Simulation summary

Si–O bond cleavage in SiH2(OSiH3)–OSiH3 (HSQ cluster model) by H3PO4 in aqueous solution, with 3 extra explicit water molecules and 1 M etchant, via an associative route
functional: ωB97M-V/SMD//B3LYP-D4
remark: this method missed its lab check
ΔG‡(25 °C, largest rise from reactants or any earlier minimum): 69.1 kJ mol⁻¹
log10 of the pseudo-first-order Eyring rate constant per bond in s⁻¹ at 25 °C and 1 mol/L etchant: 0.7
log_10 of the second-order transition-state theory rate constant per bond in M⁻¹ s⁻¹ (25 °C, dilute limit): 0.7

H3PO4-assisted hydrolysis of the Si–N bond in the silicon nitride cluster model SiF3-N(SiH3)2 in aqueous solution, with 3 extra explicit water molecules and 1 M etchant, via an associative route
functional: LC-ωPBE-D3(BJ)/SMD//B3LYP-D4
remark: this method missed its lab check; a lower path may exist; ωB97M-V's Si-N barriers are far below those from measured etch rates
ΔG‡(25 °C, largest rise from reactants or any earlier minimum): 37.8 kJ mol⁻¹
log10 of the pseudo-first-order Eyring rate constant per bond in s⁻¹ at 25 °C and 1 mol/L etchant: 6.2

Ga-O bond-breaking step in the aqueous HF etching of In, Ga, Zn or Sn oxide (e.g. IGZO or ITO, modeled by the Ga(OH)2(H2O)-OZn(OH)(H2O)2 cluster), 3 additional explicit water molecules, 1 M etchant, pathway in which the metal first binds the incoming group
functional: r²SCAN-D4/SMD//B3LYP-D4
remark: this method missed its lab check; the metal has fewer neighbors than in many solids, so may react far more easily than its film; the metal may hold too few waters; ωB97M-V's barriers on metals are below measured ones; forms with a further bridge, which can be much lower, were left out
ΔG‡(25 °C, largest rise from reactants or any earlier minimum): 27.1 kJ mol⁻¹
log10 of the pseudo-first-order Eyring rate constant per bond in s⁻¹ at 25 °C and 1 mol/L etchant: 8.0

the aqueous cleavage of the Si-O bond of SiF3-OPO(OH)2 (a cluster model of phosphosilicate glass) by HF, 3 further explicit waters, etchant at 1 mol/L, an alternative to the lowest path found, associative path
functional: r²SCAN-D4/SMD//B3LYP-D4
remark: this method missed its lab check; rough, as a constrained structure stands in for a saddle; a structure keeps a stray imaginary mode
ΔG‡(25 °C, largest rise from reactants or any earlier minimum): 36.4 kJ mol⁻¹

H2F3⁻-induced splitting of the Si–N bond of the water-solvated silicon nitride cluster Si(NH2)3-NHSiH3, 3 additional explicit H₂O, etchant at 1 mol L⁻¹, alternative pathway (associative) rather than the lowest found
functional: LC-ωPBE-D3(BJ)/SMD//B3LYP-D4
remark: this method missed its lab check; ωB97M-V's Si-N barriers are far below those from measured etch rates
ΔG‡(25 °C, largest rise from reactants or any earlier minimum): 50.5 kJ mol⁻¹

Si–Si bond cleavage in the silicon cluster model Si(SiH3)F2-SiH3 by two HF molecules in aqueous solution, extra explicit H2O: 3, etchant: 1 mol/L, preassociated, mechanism: associative
functional: r²SCAN-D4/SMD//B3LYP-D4
remark: this method missed its lab check
ΔG‡(25 °C, largest rise from reactants or any earlier minimum): 83.2 kJ mol⁻¹
log10 of the per-bond transition state theory rate in s⁻¹ at 25 °C with 1 M preformed etchant complex: -1.8

aqueous cleavage of the Si-O bond of Si(OH)2-O in the ring Si(OH)2O(Si(OH)2O) (a cluster model of strained SiO2) by HF with H3O⁺, extra explicit H2O: 3, etchant: 1 mol/L, preassociated, mechanism: associative
functional: LC-ωPBE-D3(BJ)/SMD//B3LYP-D4
remark: this method missed its lab check
ΔG‡(25 °C, largest rise from reactants or any earlier minimum): 35.7 kJ mol⁻¹
log10 of the per-bond transition state theory rate in s⁻¹ at 25 °C with 1 M preformed etchant complex: 6.5

the aqueous cleavage of the Si-C bond of Si(OSiH3)(OH)2-CH3 (a cluster model of a low-k organosilicate) by acid hydrolysis with H3O⁺, 3 further explicit waters, etchant at 1 mol/L, an alternative to the lowest path found, direct path with no adduct
functional: LC-ωPBE-D3(BJ)/SMD//B3LYP-D4
remark: this method missed its lab check; probably too high, as the hydronium must stay beside the bond
ΔG‡(25 °C, largest rise from reactants or any earlier minimum): 188.6 kJ mol⁻¹